Calculated properties

Calculations on the (1 0 0) surface of HfCo₄As₂ [P4₂/mnm] (thickness t = 10.4 Å) with HISS yield an electronic density of states near the Fermi level (within about 0.2 eV) of 0.100 states/eV per atom, a spin polarisation in the vicinity of the Fermi level of 70.56 % and a largest on-site spin moment of 2.269 Bohr magnetons.
With DFT-r2SCAN, we obtain for the (11-20) surface of Zr2InN [R-3m] (4.9 Å film) an electronic density of states near the Fermi level (within about 0.2 eV) of 0.487 states/eV per atom.
Calculations on InSbTe₄ [C2/m] with DFT-PBEsol yield an electronic density of states near the Fermi level (within about 0.2 eV) of 0.580 states/eV per atom.
With DFT-r2SCAN, we obtain for the (101̄1) surface of Cu₂Sb₃ [R3̄c] (thickness t = 5.6 Å) (remark: doubtful) an electronic density of states near the Fermi level (within about 0.2 eV) of 0.261 states/eV per atom.
With DFT-PBEsol, we obtain for the (112̄0) surface of ScHf₂N₃ [P3̄m1] (thickness t = 9.5 Å) an electronic density of states near the Fermi level (within about 0.2 eV) of 0.464 states/eV per atom.
With MS-PBEl, we obtain for the (101̄1) surface of Pt₂Ag₃ [R3̄m] (thickness t = 9.6 Å) an electronic density of states near the Fermi level (within about 0.2 eV) of 0.520 states/eV per atom.
With MS1, we obtain for the (1 1 1) surface of Hf₂Ru₆C [Fm3̄m] (thickness t = 18.3 Å) an electronic density of states near the Fermi level (within about 0.2 eV) of 0.955 states/eV per atom.
Calculations on the (1 0 1) surface of Ca₅Pd₄Ag [P4/mmm] (thickness t = 10.3 Å) with r2SCAN+SOC yield an electronic density of states near the Fermi level (within about 0.2 eV) of 0.446 states/eV per atom.
With DFT-r2SCAN, we obtain for the (3 1 1) surface of L12 MnPt₃ [Pm3̄m] (thickness t = 4.7 Å) an electronic density of states near the Fermi level (within about 0.2 eV) of 0.912 states/eV per atom, a spin polarisation in the vicinity of the Fermi level of 23.10 % and a largest on-site spin moment of 4.144 Bohr magnetons.
With DFT-r2SCAN, we obtain for a 2D form of titanium monotelluride [P4/nmm] (4 ML) an electronic density of states near the Fermi level (within about 0.2 eV) of 0.684 states/eV per atom.
With DFT-r2SCAN, we obtain for a (001)-oriented film of TiPtAu (slab thickness of about 8 Å, indexed in the ordered cell, Au atoms nearest the surface replaced with Cu) an electronic density of states near the Fermi level (within about 0.2 eV) of 0.965 states/eV per atom.
Calculations on Pt₈In [I4/mmm] with DFT-r2SCAN yield an electronic density of states near the Fermi level (within about 0.2 eV) of 0.933 states/eV per atom.
With r2SCAN+rVV10, we obtain for the (1 1 0) surface of TaNbMoMn [P4mm] (thickness t = 8.8 Å) (remark: doubtful: the cells may be in different spin or electronic states, so their differences needn't come from the stated change) an electronic density of states near the Fermi level (within about 0.2 eV) of 0.824 states/eV per atom.
Calculations on the (1 0 0) surface of Ga₈Al₃ [C2/m] (thickness t = 12.8 Å) with DFT (LDA) (remark: doubtful) yield an electronic density of states near the Fermi level (within about 0.2 eV) of 0.351 states/eV per atom.
With DFT-PBEsol, we obtain for the (1 0 0) surface of BaGa₂Si₂ [Cmcm] (thickness t = 4.3 Å) (remark: doubtful) an electronic density of states near the Fermi level (within about 0.2 eV) of 0.616 states/eV per atom.
Calculations on the (0 1 0) surface of Au₄CuGa [Cmmm] (thickness t = 5.4 Å) with vdW-DF3-opt2 yield an electronic density of states near the Fermi level (within about 0.2 eV) of 0.357 states/eV per atom.
Calculations on the (1 1 0) surface of Ir₃PtGa₄ [P4/mmm] (thickness t = 4.1 Å) with DFT-PBEsol (remark: doubtful) yield an electronic density of states near the Fermi level (within about 0.2 eV) of 0.726 states/eV per atom.
With DFT-r2SCAN, we obtain for the (1 1 0) surface of Fe₂GeSi [P4/mmm] (thickness t = 5.9 Å) an electronic density of states near the Fermi level (within about 0.2 eV) of 0.729 states/eV per atom, a spin polarisation in the vicinity of the Fermi level of -59.62 % and a largest on-site spin moment of 2.416 Bohr magnetons.
Calculations on the (010) surface of Sr3In4Al2 [C2/m] (4.9 Å film) with DFT-HSE06 yield an electronic density of states near the Fermi level (within about 0.2 eV) of 0.432 states/eV per atom.
Calculations on the (001) surface of Au3Cu [Pmmn] (9.8 Å film) with DFT-r2SCAN (remark: doubtful) yield an electronic density of states near the Fermi level (within about 0.2 eV) of 0.308 states/eV per atom.
Calculations on the (0 1 0) surface of iridium monosilicide [P2₁/c] (thickness t = 11.4 Å) with BEEF-vdW yield an electronic density of states near the Fermi level (within about 0.2 eV) of 0.302 states/eV per atom.
Calculations on a (001)-oriented film of Ti₂Nb (about 13 Å thick, with zirconium in place of the outermost titanium) with PBEsol+SOC yield an electronic density of states near the Fermi level (within about 0.2 eV) of 1.546 states/eV per atom.
Calculations on the (1 1 0) surface of CaRhN [P4/mmm] (thickness t = 7.5 Å) with DFT-r2SCAN yield an electronic density of states near the Fermi level (within about 0.2 eV) of 0.398 states/eV per atom.
With r2SCAN+D3(BJ), we obtain for a 2D form of HfVSe₃Te [Cm] (1L) an electronic density of states near the Fermi level (within about 0.2 eV) of 0.343 states/eV per atom, a spin polarisation in the vicinity of the Fermi level of 65.45 % and a largest on-site spin moment of 1.606 Bohr magnetons.
Calculations on a sheet of HfTa2TiSe8 [Cm] (2 layers) with mBEEF yield an electronic density of states near the Fermi level (within about 0.2 eV) of 0.432 states/eV per atom.
Calculations on the (101̄0) surface of Sr₃PdSn₃Bi₂ [P6̄2m] (thickness t = 21.2 Å) with r2SCAN+SOC yield an electronic density of states near the Fermi level (within about 0.2 eV) of 0.366 states/eV per atom.
Calculations on WCr₅ [C2/m] with r2SCAN+rVV10 yield an electronic density of states near the Fermi level (within about 0.2 eV) of 0.589 states/eV per atom.
Calculations on the (0001) surface of Co [R-3m] (6.7 Å film) with r2SCAN+rVV10 yield an electronic density of states near the Fermi level (within about 0.2 eV) of 0.777 states/eV per atom and a largest on-site spin moment of 2.114 Bohr magnetons.
Calculations on the (110) surface of ZrCu2Ga [Fm-3m] (8.7 Å film) with DFT (LDA) yield an electronic density of states near the Fermi level (within about 0.2 eV) of 0.458 states/eV per atom.
With DFT-r2SCAN, we obtain for a (001) film of Ni4S (about 10 Å thick, with Mn for the outermost Ni) an electronic density of states near the Fermi level (within about 0.2 eV) of 0.697 states/eV per atom, a spin polarisation in the vicinity of the Fermi level of -12.44 % and a largest on-site spin moment of 3.925 Bohr magnetons.
With mBEEF, we obtain for a (001)-oriented film of HfVO₄ (film thickness ca. 10 Å, Miller indices {110} in the underlying tetragonal lattice, Se substitution at the outermost O positions) (remark: doubtful) an electronic density of states near the Fermi level (within about 0.2 eV) of 0.112 states/eV per atom and a spin polarisation in the vicinity of the Fermi level of 74.89 %.
With r2SCAN+SOC, we obtain for Zr₂AlSi₂ [C2/c] an electronic density of states near the Fermi level (within about 0.2 eV) of 0.426 states/eV per atom.